Simulation summary

Q: What does r²SCAN give for cubic PdTe₂ (Pa3̄, #205)?
A: The number of electrons in occupied 4d states per Pd atom is 9.2, the EF-referenced center of mass of the occupied Pd 4d partial DOS is -3.60 eV, the number of electrons in occupied 5s states per Te atom is 1.9, the EF-referenced center of mass of the occupied Te 5s partial DOS is -11.96 eV, the number of electrons in occupied 5p states per Te atom is 4.1 and the EF-referenced center of mass of the occupied Te 5p partial DOS is -3.82 eV.

Task: estimate the r²SCAN result for hexagonal Ir₂Si₃ (P6₃/mmc, #194).
Answer: shear modulus G 62.7 GPa, Young's modulus E 171 GPa, Poisson's ratio 0.36, mass density 10.2 g/cm^3, B 208 GPa and universal anisotropy index A^U 3.6

Q: What does r²SCAN give for monoclinic Ca₂ZnSi (P2₁/m, #11)?
A: The stiffness matrix element C44 is 44.6 GPa, the stiffness matrix element C55 is 28.4 GPa, the stiffness matrix element C66 is 44.8 GPa, the stiffness matrix element C15 is -1.1 GPa, the stiffness matrix element C25 is -1.8 GPa and the stiffness matrix element C35 is 8.6 GPa.

Task: estimate the r²SCAN result for orthorhombic ZrPtZn (Cmcm, #63).
Answer: bulk modulus K 162 GPa

Q: What does r²SCAN give for orthorhombic VNi₂ (Cmcm, #63)?
A: The bulk modulus K is 223 GPa.

Task: estimate the r²SCAN result for orthorhombic Y₄GaSnO (Cmcm, #63).
Answer: total spin moment M_spin with spin–orbit coupling (SOC) 0.74 μB per formula unit

Q: What does r²SCAN give for orthorhombic Li₃CrH₂O₂ (Cmmm, #65)?
A: The EFG tensor eigenvalue Vzz for Cr is 3.38 ×10²¹ V/m², the EFG asymmetry parameter η at the Cr site is 0.17, the absolute value of eQV_zz/h at the chromium nucleus is 12.3 MHz, the highest-frequency Cr NQR line is 6.16 MHz, the EFG tensor eigenvalue Vzz for O is -2.87 ×10²¹ V/m² and the EFG asymmetry parameter η at the O site is 0.34.

Q: What does r²SCAN give for monoclinic Rh₃Pd₂B₂ (C2/m, #12)?
A: The average volume per atom is 12 Å³ per atom.

Q: What does r²SCAN give for Sc2Rh2Ga3Al (Cm)?
A: The number of electrons in occupied 3d states per Sc atom is 1.7, the EF-referenced center of mass of the occupied Sc 3d partial DOS is -2.06 eV, the number of electrons in occupied 4d states per Rh atom is 8.4, the EF-referenced center of mass of the occupied Rh 4d partial DOS is -2.74 eV, the number of electrons in occupied 4s states per Ga atom is 1.1 and the EF-referenced center of mass of the occupied Ga 4s partial DOS is -6.90 eV.

Task: estimate the r²SCAN result for Mg4AgAl (I422).
Answer: maximum ρλ over the transport axes 13.8 ×10⁻¹⁶ Ω m²

Task: estimate the r²SCAN+rVV10 result for hexagonal La₆PdTe₂ (P6̄2m, #189).
Answer: average atomic basin volume of lanthanum from Bader analysis 28.9 Å³, average atomic basin volume of palladium from Bader analysis 30.7 Å³ and average atomic basin volume of tellurium from Bader analysis 37.7 Å³

Task: estimate the r²SCAN+rVV10 shifted to the HSE06 gap result for TlAlOS (Pca21).
Answer: n∞ 2.48, high-frequency dielectric constant ε∞ 6.13, refractive index n (λ = 589 nm) 2.70, birefringence Δn at long wavelengths 0.109, birefringence at a wavelength of 589 nm 0.142 and direct-transition absorption onset at α = 1 × 10⁴ cm⁻¹ 3.00 eV

Q: What does r²SCAN+rVV10 shifted to the HSE06 gap give for monoclinic Tl₃La₂CeSe₆ (C2/m, #12)?
A: The n∞ is 2.45, the high-frequency dielectric constant ε∞ is 5.99, the refractive index n (λ = 589 nm) is 2.57, the birefringence Δn at long wavelengths is 0.005, the birefringence at a wavelength of 589 nm is 0.002 and the direct-transition absorption onset at α = 1 × 10⁴ cm⁻¹ is 3.99 eV.

Q: What does r²SCAN+rVV10 give for rhombohedral ScHf₃Te₈ (R3̄m, #166)?
A: The average atomic basin volume of scandium from Bader analysis is 11.5 Å³, the average atomic basin volume of hafnium from Bader analysis is 14.8 Å³ and the average atomic basin volume of tellurium from Bader analysis is 40.2 Å³.

Q: What does r²SCAN+rVV10 give for monoclinic Cs₂SrZn₂Se₄ (C2/m, #12)?
A: The formation energy relative to the convex hull is 15 meV/atom, the cohesive energy is 3.38 eV atom⁻¹ and the mass density is 4.83 g/cm^3.

Q: What does r²SCAN+rVV10 give for KLi2LaI6 (R3)?
A: The formation energy relative to the convex hull is 56 meV/atom, the cohesive energy is 3.26 eV atom⁻¹, the mass density is 4.16 g/cm^3 and the formation energy with SOC is -1.531 eV atom⁻¹.

Q: What does r²SCAN give for rhombohedral Ca₂Ni₃Ge (R3̄m, #166)?
A: The EFG tensor eigenvalue Vzz for Ca is 0.40 ×10²¹ V/m², the EFG asymmetry parameter η at the Ca site is 0.00, the absolute value of eQV_zz/h at the calcium nucleus is 0.394 MHz, the highest-frequency Ca NQR line is 0.084 MHz, the EFG tensor eigenvalue Vzz for Ni is 2.18 ×10²¹ V/m² and the EFG asymmetry parameter η at the Ni site is 0.66.

Task: estimate the r²SCAN result for cubic Y₂PtAu (Fm3̄m, #225).
Answer: density of states at the Fermi level with spin-orbit coupling 0.59 per eV per atom

Q: What does r²SCAN+rVV10 give for InCl2 (Pnna)?
A: The VB1–VB2 splitting is 0.00 eV.

Q: What does r²SCAN+rVV10 give for monoclinic SrAg₂SnSe₂S₂ (C2, #5)?
A: The hole effective mass at 6° from the normal to the ab plane is 0.28 m₀, the valence-band hole effective mass at an angle of 6° to a is 0.35 m₀ and the hole effective mass along [010] is 1.0 m₀.

Q: What does r²SCAN give for orthorhombic Au₂In₂Bi (Cmc2₁, #36)?
A: The minimum Au–In interatomic distance is 2.82 Å and the minimum Au–Bi interatomic distance is 2.87 Å.

Q: What does r²SCAN shifted to the HSE06 gap give for Ba2NbVS6 (C2/m)?
A: The index of refraction at 589 nm almost perpendicular to the ab-plane is 3.63, the refractive index for 589 nm light polarised parallel to the b-axis is 3.52 and the n (λ = 589 nm, E at 8° to a) is 3.84.

Q: What does r²SCAN give for Gd2Zn6Ge3 (P-62m)?
A: The PDOS(EF) of gadolinium 5d orbitals per eV per atom of Gd is 0.31, the PDOS(EF) of gadolinium 4f orbitals per eV per atom of Gd is 0.035, the PDOS(EF) of zinc 3d orbitals per eV per atom of Zn is 0.004, the PDOS(EF) of germanium 4s orbitals per eV per atom of Ge is 0.014 and the PDOS(EF) of germanium 4p orbitals per eV per atom of Ge is 0.080.

Task: estimate the r²SCAN+rVV10 result for Sr5Sn2Bi6 (Pbam).
Answer: EFG tensor eigenvalue Vzz for Sn -2.33 ×10²¹ V/m² and EFG asymmetry parameter η at the Sn site 0.08

Q: What does r²SCAN give for monoclinic Ba₂Au₃Sn₅ (C2/c, #15)?
A: The average volume per atom is 27 Å³ per atom.

Task: estimate the r²SCAN result for orthorhombic Sr₅Pt₂Au₂ (Cmce, #64).
Answer: heat of formation -0.8 eV atom⁻¹

Q: What does r²SCAN+U give for triclinic MgV₅O₁₂ (P1, #1)?
A: The stiffness matrix element C11 is 245 GPa, the stiffness matrix element C12 is 82.5 GPa, the stiffness matrix element C13 is 83.9 GPa, the stiffness matrix element C22 is 251 GPa, the stiffness matrix element C23 is 79.4 GPa and the stiffness matrix element C33 is 177 GPa.

Q: What does r²SCAN shifted to the HSE06 gap give for tetragonal Cs₄NaAg₃F₁₂ (I4/mmm, #139)?
A: The computed absorption threshold measured from the band-gap energy is 0.23 eV, the direct-transition absorption onset at α = 10 × 10⁴ cm⁻¹ is 1.87 eV and the theoretical maximum power conversion efficiency of a 0.5 μm thick solar cell from direct absorption is 24.0 %.

Q: What does r²SCAN+U+rVV10 give for BaSr2MnCl8 (P2/m)?
A: The heat of formation is -2.5 eV atom⁻¹.

Q: What does r²SCAN+U give for orthorhombic CsCe₂Br₇ (Pnma, #62)?
A: The stiffness matrix element C11 is 12.1 GPa, the stiffness matrix element C12 is 4.2 GPa, the stiffness matrix element C13 is 7.1 GPa, the stiffness matrix element C22 is 37.5 GPa, the stiffness matrix element C23 is 15.7 GPa and the stiffness matrix element C33 is 43.4 GPa.

Task: estimate the r²SCAN result for monoclinic LaNb₂O₆ (C2/m, #12).
Answer: visible light transmittance of a 10 nm film 82 %, spectral width of the indefinite-permittivity range 1.20 eV and average interband ε₂ between 800 and 2500 nm 1.9

Q: What does r²SCAN give for tetragonal Hf₂MoCo (P4/mmm, #123)?
A: The heat of formation is -0.2 eV atom⁻¹.